Calculated properties

formula	system	method	remark	highest harmonic normal-mode frequency of the gas species with the glass network fixed [1/cm]	harmonic vibrational frequency of the guest's 2nd highest mode with the glass atoms frozen [1/cm]	harmonic wavenumber ν̃ of the 3rd highest guest mode in a rigid glass matrix [1/cm]	ω$_{harm}$ of the guest (4th highest mode, fixed host) [1/cm]	ω$_{harm}$ of the guest (5th highest mode, fixed host) [1/cm]	ω$_{harm}$ of the guest (6th highest mode, fixed host) [1/cm]
amorphous Si$_4$O$_5$N$_2$ network	one H2O molecule, energetically preferred site in one glass model, centered 2.82 Å from the nearest atom of the unperturbed network, closest approach H–O at 2.04 Å, guest at rest	r2SCAN+rVV10	a learned potential made the glass; for the intact gas, which may also react with the glass	3770	3690	1640	510	430	310
hydrogenated amorphous carbon (a-C:H) with 36% H (modelled as C96H54)	one CO molecule, at one cell's lowest site, centred 2.08 Å from the nearest atom of the undisturbed glass, closest contact C to H 2.25 Å, at rest	r2SCAN+rVV10	the glass is a bond-switching model; for the intact gas, which may also react with the glass	2070	260	220	200	160	70